WGa$_2$OF$_5$ [I4mm]; DFT (r2SCAN); volumetric mass density 4.772 g/cm³; average nearest-neighbor distance 2.070 angstrom; unit-cell parameter a 5.730 angstrom; length of lattice vector c 9.205 angstrom; average distance from the Ga site to its 12 nearest neighbors 3.027 angstrom
Ga$_5$P$_2$AsSb$_2$ [I$\bar{4}$m2]; hybrid DFT (HSE06) (remark: doubtful: it includes the strain energy of another functional's geometry); ΔE$_f$ -0.34 eV per atom
Ti$_5$Co$_4$Al [P4/mmm]; DFT (PBEsol) (remark: doubtful); DOS near E$_F$ (about ±0.2 eV) 1.022 states/eV per atom; spin polarisation near the Fermi level 11.80 %
AgPd2Zn [P4/mmm], started as P4/mmm; DFT (r2SCAN); DOS near E$_F$ (about ±0.2 eV) 0.232 states/eV per atom; Hill shear modulus 46.23 GPa; E$_{VRH}$ 125.4 GPa; relative energy vs. the Fm$\bar{3}$m polymorph -59.55 meV per atom; VRH Poisson's ratio 0.356; longitudinal wave velocity of the polycrystalline aggregate 4.396 km s⁻¹